Computed values

wurtzite GaN (space group P63mc), interstitial F, charge 0, spin 1/2, about Cs symmetry, nucleus: Ga with 4 N at 1.95 Å, 1.95 Å from the atom with the most spin, mean of 2 alike | HSE06 (remark: this charge is never the stable one) | ⁶⁹Ga nuclear quadrupole coupling eQV_zz/h: 18.2 MHz | EFG asymmetry parameter η: 0.68 | Voronoi spin population of the atom: -0.007 electrons | s contribution to the site's PAW-sphere spin magnetisation: -0.004 electrons | PAW-sphere p spin population of the atom: -0.009 electrons | d-orbital spin population in the atom's PAW sphere: 0.004 electrons